Within r²SCAN+rVV10, a single Re atom adsorbed on graphene (remark: functionals disagree on its spin) is found to have an adatom–C bond length (shortest) at the most stable site of 3.40 Å, an adatom z coordinate at its ground-state site, with the clean surface's topmost atom at z = 0 of 3.24 Å, an atoms-in-molecules (AIM) charge at the lowest-energy site of 0.03 e and an abs(ms) of the adatom from Hirshfeld partitioning, lowest-energy adsorption site of 4.94 Bohr magnetons. Within r²SCAN+rVV10, a single molybdenum adatom on the (111) surface of iridium with quarter-monolayer carbon coverage (remark: the added element's arrangement is assumed) is found to have an adatom–C bond length (shortest) at the most stable site of 1.95 Å, an adatom z coordinate at its ground-state site, with the clean surface's topmost atom at z = 0 of 1.09 Å, an atoms-in-molecules (AIM) charge at the lowest-energy site of 1.16 e and an abs(ms) of the adatom from Hirshfeld partitioning, lowest-energy adsorption site of 1.19 Bohr magnetons. Within r²SCAN+rVV10, a lone Al ad-atom directly on TiC(100), with no layer in between is found to have a nearest C neighbor distance in the transition-state geometry of the most favorable hop of 2.41 Å, an adatom height at the transition state of the easiest hop, relative to the clean surface's outermost atom of 2.04 Å, a net atomic charge from Bader analysis at the saddle of the easiest hop of 0.73 e and an absolute Hirshfeld spin moment of the adatom at the saddle point of the easiest hop of 0.00 Bohr magnetons.